First-principles data

formula & space group & system & theory & lowest Γ-point phonon frequency excluding acoustic modes (imaginary reported as negative) [cm⁻¹] \\
\hline
orthorhombic Zr₂TiSiO₈ & Cmm2 & - & rigid-ion Morse (force field) & 179.9 \\
rutile GeO2 & P42/mnm & - & DFT-PBE & 151.0 \\
tetragonal Cr₃MoO₁₂ & P4mm & - & PET-OMat-S (machine-learned potential) & -277.2 \\
hexagonal Y₃In₂Ga₃ & P6̄m2 & - & PET-OMat-S (machine-learned potential) & -36.89 \\
TaNbCN & P3m1 & -2.4% biaxial strain in the (10-10) plane & DFT-PBEsol & 97.52 \\
orthorhombic ordered Ta₀.₅Nb₀.₅P & Imm2 & - & PET-MAD-S 1.6 (machine-learned potential) & 148.5 \\
TaSe2 & - & sheet & DFT-PBE & 138.3 \\
ScInAl2O6 & R3 & +2% biaxial strain in the (11-20) plane, other dimensions held & DFT-PBEsol & 166.1 \\